1. monoclinic HfO2 in No. 14, lanthanum incorporated on the hafnium sublattice neighboring the fluorine interstitial, most stable configuration of each charge state: r²SCAN (remark: not checked against measurements) Ω_rel for q = -2 with EF at the valence-band maximum 19.2 Å3, relaxation volume at charge -2, Fermi level at the bottom of the conduction band 17.5 Å3, strain derivative of the defect formation energy, dE_f/dε, for biaxial tension in the (001) plane, q = -2, EF at the VBM -251 meV/%, dE_f/dε (uniaxial stress ∥ [100], tensile ε > 0, q = -2, EF = E_VBM) -139 meV/%
2. zircon (ZrSiO4), calcium interstitial, most stable configuration on the diffusion path: GGA-PBEsol (remark: not checked against measurements) Ω_rel for q = +2 with EF at the valence-band maximum 16.0 Å3, relaxation volume at charge +2, Fermi level at the bottom of the conduction band 24.2 Å3
3. zinc-blende GaAs in F-43m, Si on Ga's site next to interstitial H, in its lowest form at each charge: HSE (remark: the pair may not be bound) Ω_rel for q = +2 with EF at the valence-band maximum 11.9 Å3, relaxation volume at charge +2, Fermi level at the bottom of the conduction band 49.7 Å3, lower bound over defect orientations of the formation energy change per unit tensile biaxial strain in the (001) plane, charge +2, Fermi level at VBM -77 meV/%, largest (most positive) strain derivative of the formation energy among defect orientations, (001) biaxial tension, charge state +2, Fermi level at the valence band maximum -54 meV/%, strain sensitivity of the defect formation energy under [110] uniaxial tensile stress, signed minimum over orientations (q = +2, Fermi level at VBM) -57 meV/%, formation energy change per unit tensile strain under [110] uniaxial stress, highest value over orientations, q = +2, EF at the valence band maximum -16 meV/%
4. TiSi2 in Cmcm, interstitial C, most stable site, C next to 3 Si and 2 Ti: r²SCAN (remark: rough, from a coarse k-mesh) relaxation volume 10.7 Å3
5. Si, substitutional indium neighboring substitutional zinc, most stable configuration of each charge state: HSE Ω_rel for q = -1 with EF at the valence-band maximum 14.1 Å3, relaxation volume at charge -1, Fermi level at the bottom of the conduction band 17.0 Å3, strain derivative of the defect formation energy, dE_f/dε, for biaxial tension in the (001) plane, q = -1, EF at the VBM -109 meV/%, strain sensitivity of the defect formation energy under [110] uniaxial tensile stress, signed minimum over orientations (q = -1, Fermi level at VBM) -105 meV/%, formation energy change per unit tensile strain under [110] uniaxial stress, highest value over orientations, q = -1, EF at the valence band maximum 3 meV/%
6. cubic CaF2, lanthanum incorporated on the calcium sublattice neighboring oxygen incorporated on the fluorine sublattice, most stable configuration of each charge state: r²SCAN (remark: not checked against measurements) Ω_rel for q = +1 with EF at the valence-band maximum 12.3 Å3, relaxation volume at charge +1, Fermi level at the bottom of the conduction band 23.1 Å3
7. CsCl-type AlRu, sulfur incorporated on the ruthenium sublattice: GGA-PBEsol (remark: not checked against measurements) relaxation volume 4.7 Å3, strain derivative of the formation energy under tensile biaxial strain in the (001) plane -67 meV/%, formation energy change per unit tensile strain under [100] uniaxial stress -23 meV/%
8. HfZrO4 in Pc, La on Hf's site next to W on Hf's site, an ordered alloy, in its lowest form at each charge: DD-r2SCAN (remark: not checked against measurements) Ω_rel for q = +1 with EF at the valence-band maximum 9.4 Å3, relaxation volume at charge +1, Fermi level at the bottom of the conduction band 11.5 Å3, strain derivative of the defect formation energy, dE_f/dε, for biaxial tension in the (001) plane, q = +1, EF at the VBM -202 meV/%, dE_f/dε (uniaxial stress ∥ [100], tensile ε > 0, q = +1, EF = E_VBM) -86 meV/%